Calculations on YLuN2 in P-3m1 (+2.4% (0001) biaxial strain, out-of-plane dimension fixed) with DFT (PBEsol) yield a strain-induced change in total energy of 20.29 meV/atom and a mean in-plane normal stress in the tension-positive convention of 9.638 GPa.

With MACE-MPA-0 (machine-learned potential), we obtain for CdZn2SeTe2 in P3m1 (under uniaxial strain of -0.75% in the [11-20] direction) a strain-induced change in total energy of 0.246 meV/atom and a uniaxial stress (tension positive) of -0.351 GPa.

Calculations on CdZn4O5 in I4/mmm ((001) in-plane biaxial strain of +2%) with MACE-MPA-0 (machine-learned potential) yield a strain-induced change in total energy of 4.183 meV/atom and a mean in-plane normal stress in the tension-positive convention of 2.898 GPa.

Calculations on InBi2 in P6/mmm (+1.6% uniaxial strain along [1-100]) with PET-OMAD-S (machine-learned potential) yield a strain-induced change in total energy of 0.221 meV/atom and a uniaxial stress (tension positive) of 0.148 GPa.

Calculations on Mg2Ge2P3As in Pm (-1% uniaxial strain along [001]) with DFT (PBEsol) yield a strain-induced change in total energy of 0.461 meV/atom and a uniaxial stress (tension positive) of -0.599 GPa.

Calculations on a sheet of WMoS3Te (+3.2% biaxial strain in its plane) with Stillinger-Weber (force field) yield a strain-induced change in total energy of 22.53 meV/atom and an avg. in-plane σ_2D (tension > 0) of 3.459 N/m.

With EAM (force field), we obtain for Ti3MoAl2 in Cmmm (+3% (100) biaxial strain, out-of-plane dimension fixed) a strain-induced change in total energy of 19.52 meV/atom and a mean in-plane normal stress in the tension-positive convention of 5.479 GPa.

With PET-MAD-S 1.6 (machine-learned potential), we obtain for Sn4CSi3 in Amm2 (+0.5% biaxial strain in the (001) plane) a strain-induced change in total energy of 0.361 meV/atom and a mean in-plane normal stress in the tension-positive convention of 0.475 GPa.

Calculations on Ag2Zn5Al in Pbam ((010) in-plane biaxial strain of +2%) with r2SCAN meta-GGA (remark: doubtful) yield a strain-induced change in total energy of 3.998 meV/atom.

Calculations on Hf2MoWO10 in Pm (+1% (001) biaxial strain, out-of-plane dimension fixed) with MACE-MPA-0 (machine-learned potential) yield a strain-induced change in total energy of 3.059 meV/atom and a mean in-plane normal stress in the tension-positive convention of 3.533 GPa.

Calculations on Ag5PO4F2 in Amm2 ([100] axis strained by +3%, remaining dimensions unchanged) with DFT (PBEsol) yield a strain-induced change in total energy of 4.678 meV/atom and a uniaxial stress (tension positive) of 3.767 GPa.

Calculations on Ca2Au2Cu3 in C2/m (under uniaxial strain of -1.2% in the [001] direction) with SevenNet-0 (machine-learned potential) yield a strain-induced change in total energy of 0.522 meV/atom and a uniaxial stress (tension positive) of -0.721 GPa.

With HSE06 hybrid DFT, we obtain for UIr2Ge2 in I4/mmm (+3% biaxial strain in the (001) plane, other dimensions held) (remark: not the ground state; doubtful) a strain-induced change in total energy of 34.73 meV/atom and a mean in-plane normal stress in the tension-positive convention of 9.637 GPa.

Calculations on La2Y3LuO9 in P3m1 (-2.4% uniaxial strain along [0001]) with r2SCAN meta-GGA yield a strain-induced change in total energy of 3.224 meV/atom and a uniaxial stress (tension positive) of -2.709 GPa.

Calculations on SnCd3STe3 in P3m1 ((11-20) in-plane biaxial strain of +0.8%) with r2SCAN meta-GGA yield a strain-induced change in total energy of 0.513 meV/atom and a mean in-plane normal stress in the tension-positive convention of 0.368 GPa.

Calculations on Mg2Ni10As3P in C2 (+3% biaxial strain in the (010) plane, other dimensions held) with CHGNet 0.3.0 (machine-learned potential) yield a strain-induced change in total energy of 17.74 meV/atom and a mean in-plane normal stress in the tension-positive convention of 6.586 GPa.

With PET-OMAD-S+D3(BJ) (machine-learned potential), we obtain for SbAs3Se6 in P2_1/m (under uniaxial strain of +1.6% in the [100] direction) a strain-induced change in total energy of 0.955 meV/atom and a uniaxial stress (tension positive) of 0.859 GPa.

With BEEF-vdW, we obtain for Mg3Hg4Se2Te5 in R3m (under uniaxial strain of +1.6% in the [0001] direction) a strain-induced change in total energy of 1.234 meV/atom and a uniaxial stress (tension positive) of 0.724 GPa.

With PET-OMAD-S (machine-learned potential), we obtain for Cd7HgS7Se in R3m ([0001] axis strained by +2%, remaining dimensions unchanged) a strain-induced change in total energy of 2.870 meV/atom and a uniaxial stress (tension positive) of 1.811 GPa.

Calculations on K2TlPO4 in Imm2 ((001) in-plane biaxial strain of -0.75%) with MACE-MPA-0 (machine-learned potential) yield a strain-induced change in total energy of 0.463 meV/atom and a mean in-plane normal stress in the tension-positive convention of -0.551 GPa.

Calculations on BiSb3S2Se2Te2 in Pm (under uniaxial strain of -2.4% in the [100] direction) with PET-MAD-S 1.6+D3(BJ) (machine-learned potential) yield a strain-induced change in total energy of 2.584 meV/atom and a uniaxial stress (tension positive) of -1.175 GPa.

With MACE-MPA-0 (machine-learned potential), we obtain for Pb4CdS4Te in I4/m (-0.5% uniaxial strain along [100]) a strain-induced change in total energy of -0.108 meV/atom and a uniaxial stress (tension positive) of -0.263 GPa.

Calculations on InAl6P7 in R3m (under uniaxial strain of +2% in the [11-20] direction) with SevenNet-l3i5 (machine-learned potential) yield a strain-induced change in total energy of 2.770 meV/atom and a uniaxial stress (tension positive) of 2.065 GPa.

With EAM (force field), we obtain for D019 MoCo3 ([1-100] axis strained by -3%, remaining dimensions unchanged) a strain-induced change in total energy of -21.19 meV/atom and a uniaxial stress (tension positive) of -4.269 GPa.